Computed values

Calculations on ScIn3O6 (space group R3) with DFT (PBEsol) yield a ΔHf of -2.11 eV per atom. With r2SCAN meta-GGA, we obtain for Ca3Al2As4 (space group C2/c) (-2.4% biaxial strain parallel to (010)) a min. optical phonon freq. at Γ (imag. as negative) of 84.43 cm^-1. With DFT (PBEsol), we obtain for half-Heusler HfPtGe (remark: without LO-TO splitting) a highest optical phonon frequency at Γ of 182 cm^-1. With DFT-LDA, we obtain for h-BN (space group P63/mmc) (+4.5% shear strain between [11-20] and [1-100]) a strain-induced change in total energy of 19.24 meV/atom and a σ_shear of 15.72 GPa.